Simulation summary

- δ-MoN (P63mc): optB88-vdW heat of formation -0.66 eV atom⁻¹; vs lab value: MoN (phase not stated): formation enthalpy -17 kcal/mol, or -0.369 eV/atom
- NaSbSTe (Pmm2): PET-OMat-S (machine-learned potential) (remark: doubtful: it includes the strain energy of another functional's geometry) heat of formation -0.43 eV atom⁻¹
- MgPbS2 (P4/mmm): DFT (PBE) (remark: doubtful: it includes the strain energy of another functional's geometry) heat of formation -0.82 eV atom⁻¹
- HfWS3Se (P3m1): r2SCAN meta-GGA (remark: doubtful: it includes the strain energy of another functional's geometry) heat of formation -1.05 eV atom⁻¹
- PbCdSe2 (P3m1): DFT (PBEsol) heat of formation -0.40 eV atom⁻¹
- IrCu (R-3m): PET-OMAD-S (machine-learned potential) heat of formation 0.08 eV atom⁻¹
- ZrSnTe4 (P-3m1): PET-MAD-S 1.6 (machine-learned potential) (remark: doubtful: it includes the strain energy of another functional's geometry) heat of formation -0.60 eV atom⁻¹
- HfZrO4 (C2/m): SevenNet-0+D3(BJ) (machine-learned potential) heat of formation -3.46 eV atom⁻¹